Calculated properties

formula  space group  theory  lowest optical phonon at the zone centre (negative if imaginary) [cm⁻¹]
RuAl7  Fmmm  PET-OMat-S (machine-learned potential)  136.1